Q: What does HSE06 on r²SCAN+rVV10 geometries give for wurtzite-type AlN with calcium substituted on 8.33% and hafnium on 8.33% of the cation sites (stress-free, single Al40Ca4Hf4N48 special quasirandom structure, collective polarization reversal through the hexagonal-BN-like intermediate)?
A: The calculated bandgap (at the transition state) is 3.2 eV.

Task: estimate the HSE06 on r²SCAN+rVV10 geometries result for the polar Pca2₁ phase of Hf0.5Zr0.5O2 with 6.25 cat.% Ga and compensating vacancies on 1.56% of O sites ((111) film, +2% biaxial strain, one Hf15Zr15Ga2O63 SQS, lowest-barrier unconstrained switching path found, 32 f.u.).
Answer: calculated bandgap (at the transition state) 5.2 eV

Q: What does r²SCAN+rVV10 give for GdScO3 (gadolinium scandium oxide) [Pnma] (remark: this method missed its lab check; 4f levels left out)?
A: The calculated bandgap is 5.0 eV.

Q: What does r²SCAN+rVV10 give for boron-doped wurtzite GaN (4.17% of cation sites) ((0001) film, +1% biaxial strain, one Ga46B2N48 SQS) (remark: the same calculation in HSE06 missed its lab check)?
A: The calculated bandgap (counting any defect levels) is 2.4 eV.

Task: estimate the HSE06 on r²SCAN+rVV10 geometries result for Hf-doped wurtzite AlN with Hf on 6.25% of cation sites and charge-compensating vacancies on 2.08% of cation sites ((0001) film, +3% biaxial strain, one Al44Hf3N48 SQS) (remark: this method missed its lab check).
Answer: calculated bandgap (counting any defect levels) 3.8 eV

Q: What does r²SCAN+rVV10 give for the polar Pca2₁ phase of HfO2 with 3.12 cat.% Mg and compensating vacancies on 1.56% of O sites (film constrained in plane to the (001) net of the polar phase, biaxially strained by 0%, own lowest-energy orientation, alloy modeled by one Hf31MgO63 SQS) (remark: not checked against measurements)?
A: The calculated bandgap (counting any defect levels) is 4.2 eV.

Task: estimate the PBEsol result for monoclinic P21/c Hf0.5Zr0.5O2 with 12.5% cation-site Gd doping and 3.12% of O sites vacant for charge compensation (stress-free, Hf14Zr14Gd4O62 SQS supercell, one configuration) (remark: not checked against measurements; 4f levels left out).
Answer: calculated bandgap (counting any defect levels) 3.6 eV

Task: estimate the r²SCAN+rVV10 result for the polar Pca2₁ phase of Hf0.5Zr0.5O2 with 6.25 cat.% La and compensating vacancies on 1.56% of O sites (film constrained in plane to the (111) net of the polar phase, biaxially strained by +3%, own lowest-energy orientation, alloy modeled by one Hf15Zr15La2O63 SQS) (remark: not checked against measurements).
Answer: calculated bandgap (counting any defect levels) 4.0 eV